Simulation summary

DFT (PBE) run on monoclinic PdNiSi2 (P21, monoclinic), (100) surface plane, t_film = 9.1 Å finished: DOS within ~0.2 eV of E_F = 0.380 states/eV per atom
DFT (PBEsol) run on tetragonal TiNbN2 (I41/amd, tetragonal), (001) surface plane, t_film = 8.6 Å finished: DOS within ~0.2 eV of E_F = 0.464 states/eV per atom
r2SCAN meta-GGA run on trigonal ordered W0.5Mo0.5N (P3m1, trigonal) finished: DOS within ~0.2 eV of E_F = 0.303 states/eV per atom
DFT-LDA run on cubic MnS2 (Fd-3m, cubic), (001) surface plane, t_film = 9.3 Å finished: DOS within ~0.2 eV of E_F = 0.411 states/eV per atom, electron spin polarization in an energy window around E_F = 2.64 %, largest atomic spin magnetic moment = 3.006 μ_B
WC run on tetragonal CuO (P42/mmc, tetragonal), (101) surface plane, t_film = 10.3 Å finished: DOS within ~0.2 eV of E_F = 0.583 states/eV per atom
rVV10 run on orthorhombic CuSe2 finished: DOS within ~0.2 eV of E_F = 0.475 states/eV per atom
DFT (PBE) run on TaRu2Al (P4/mmm), (110) surface, 6.6 Å film finished: DOS within ~0.2 eV of E_F = 0.770 states/eV per atom
DFT (PBEsol) run on L11 NiCu, (10-10) surface plane, t_film = 4.3 Å finished: DOS within ~0.2 eV of E_F = 1.183 states/eV per atom, electron spin polarization in an energy window around E_F = -61.20 %, largest atomic spin magnetic moment = 0.563 μ_B